Simulation summary

TiCoGe [P-62m] | DFT-r2SCAN | Vzz(Ti) -0.50 ×10²¹ V/m² | EFG asymmetry (Ti) 0.68 | Ti quadrupolar coupling magnitude 2.97 MHz | highest zero-field quadrupole resonance frequency of the Ti nuclei 0.605 MHz | Vzz(Co) -0.91 ×10²¹ V/m² | EFG asymmetry (Co) 0.43
C14H19NO4S [P2_1] | r2SCAN+rVV10 | Vzz(N) -7.38 ×10²¹ V/m² | EFG asymmetry (N) 0.47 | N quadrupolar coupling magnitude 3.65 MHz | highest zero-field quadrupole resonance frequency of the N nuclei 3.17 MHz | Vzz(S) -27.9 ×10²¹ V/m² | EFG asymmetry (S) 0.57
FePt15Zn4 [P4/mmm] | DFT-r2SCAN | Vzz(Fe) 0.45 ×10²¹ V/m² | EFG asymmetry (Fe) 0.00
Y2Co3Ga5 [Ibam] | DFT-r2SCAN | Vzz(Y) 5.63 ×10²¹ V/m² | EFG asymmetry (Y) 0.09